Simulation summary

When the point defect Au_Ge in rutile germanium oxide (P42/mnm) (charge -1, spin 1, about D2h symmetry, nucleus: Ge with 6 O at 1.82 to 1.94 Å, 2.92 Å from the atom with the most spin, mean of 2 alike) is calculated with HSE06, the ⁷³Ge quadrupolar coupling constant is -31.2 MHz, the quadrupolar asymmetry parameter η_Q is 0.12, the Voronoi atomic spin population ρ is -0.001 electrons, the site-projected net spin of s character (PAW sphere) is -0.003 electrons and the atomic p spin population ρ_p (PAW sphere) is -0.001 electrons.